Computed values

Q: What does PET-OMat-S (machine-learned potential) give for Na4GaI5 (space group C2/m) (remark: without LO-TO splitting)?
A: The highest phonon wavenumber at q = 0 (without LO–TO splitting) is 139 cm-1.

Task: estimate the r2SCAN result for Ba1 Hf2 O6 Pb1 (space group Pmm2, orthorhombic) (remark: without LO-TO splitting).
Answer: highest phonon wavenumber at q = 0 (without LO–TO splitting) 744 cm-1

Task: estimate the PBEsol result for Cu1 Pt12 Ti3 (space group P4/mmm, tetragonal) (remark: without LO-TO splitting).
Answer: highest phonon wavenumber at q = 0 (without LO–TO splitting) 264 cm-1

Q: What does r²SCAN+D3(BJ) give for C8H7Cl4N2O2 (space group P21/m, monoclinic) (remark: without LO-TO splitting)?
A: The highest phonon wavenumber at q = 0 (without LO–TO splitting) is 3522 cm-1.